crystal; space group; system; theory; work function [eV]
Ti4BiN2S; P-6m2; (11-20) face, 6.4 Å thick film; WC; 3.52
RhAuGa3 intermetallic; C2/m; (110) face, 13.1 Å thick film; optB88-vdW; 4.74
TaSiP; -; (100) film, ~8 Å thick, indexed on the ordered crystal's axes, outermost Ta replaced by W; HSE06 hybrid DFT; 4.83
MgScNiCu intermetallic; F-43m; (110) face, 6.6 Å thick film; BLYP; 3.30
Hf4TiN5 (hafnium titanium nitride); I4/m; (001) face, 8.9 Å thick film; r2SCAN+SOC; 2.03
TiCoPtGa intermetallic; -; (100) film, thickness of about 10 Å, with substitution of the outermost Ga by Al; DFT (PBEsol); 4.36
FePd5 intermetallic; Cmmm; (010) face, 17.2 Å thick film; HSE06 hybrid DFT; 4.76
Au2In intermetallic; I4/mcm; (101) face, 6.8 Å thick film; DFT-LDA; 4.67
TiTa4Mo5 intermetallic; P4/mmm; (110) face, 9.0 Å thick film; HISS; 4.86
HfZrS2Te2; C2/m; sheet, layer count 3; DFT-LDA; 5.30
HfGe (hafnium germanide); Cmcm; (010) face, 10.0 Å thick film; r2SCAN meta-GGA; 3.78
MoCr intermetallic; Cmmm; (010) face, 8.5 Å thick film; DFT (PBEsol); 4.67
CaMg5Cu2 intermetallic; Immm; (010) face, 8.2 Å thick film; r2SCAN meta-GGA; 3.31
Sc3CAs; Cmcm; (100) face, 7.1 Å thick film; r2SCAN+SOC; 3.16
Sc3Rh2 intermetallic; P-3m1; (0001) face, 11.0 Å thick film; r2SCAN meta-GGA; 2.83
BaFeP (barium iron phosphide); P4/nmm; (100) face, 11.4 Å thick film; DFT (PBEsol); 2.81